Calculations on Cl atom transfer from adsorbed SiClCH₃ to the Si-terminated (112) surface of tetragonal MoSi₂, leaving SiCH₃* with harmonic transition-state theory on RPBE//rev-vdW-DF2 (remark: the surface itself rearranges) yield a 300 °C reverse rate constant per site at unit coverages, log10(k/s⁻¹) of 5.8.
With harmonic transition-state theory on r2SCAN+rVV10//rev-vdW-DF2, we obtain for *AlH(CH₃)₂ + *TaCl₅ → *AlH(CH₃)₂Cl + *TaCl₄ on Al-terminated Al₃Ta(110) (remark: the same calculation in rev-vdW-DF2 missed its lab check on barriers; the program warned about an electronic state) a 300 °C reverse rate constant per site at unit coverages, log10(k/s⁻¹) of 1.4.
With harmonic transition-state theory on rev-vdW-DF2, we obtain for the surface reaction SiH₃SiHSiH₃_ads → SiH₃SiH_ads + SiH₃_ads on TaSi₂(101̄2), Si termination (remark: this method missed its lab check on barriers; the saddle has no imaginary mode on a rigid slab; the saddle is mainly another motion than the bond's breaking; further bonds break past the saddle) a 300 °C reverse rate constant per site at unit coverages, log10(k/s⁻¹) of 4.2.
With harmonic transition-state theory on r2SCAN+rVV10//rev-vdW-DF2, we obtain for the reaction cyclo[C(C)CCHC(CC)CHCH]* → CCHC(CC)CHCHCC* on Ru(0001) precovered with 9.8 O per nm² (periodic surface cell of 1.02 square nanometres) (remark: the same calculation in rev-vdW-DF2 missed its lab check on clean surfaces' barriers; the layer rearranges into a higher form than its reference, and a lower one may exist; an adsorbed state may be short-lived) a log10 of the reverse rate coefficient in s⁻¹ at 300 °C of 5.6.